First-principles data

We ran r2SCAN molecular dynamics on the recoil ejection of HF from the surface of clean Ge(100)-p(2×2) buckled-dimer surface after addition of 6.3 HF per nm² (kick along the outward normal to the group HF as a whole, which has no covalent bonds to the surface and whose F is outermost, 1.28 nm² cell at 0 K, one trajectory after a recoil of 1.415 eV) (remark: may be off, as the trajectory didn't conserve energy well) and found that its kinetic energy of the HF along the normal (at 14.8 fs) is 1.20 eV, its kinetic energy of the HF along the normal (at 29.8 fs) is 0.98 eV, its kinetic energy of the HF along the normal (at 47.8 fs) is 0.78 eV, its kinetic energy of the HF along the normal (at 65.8 fs) is 0.64 eV, its kinetic energy of the HF along the normal (at 86.8 fs) is 0.53 eV and its kinetic energy of the HF along the normal (at 110.8 fs) is 0.44 eV.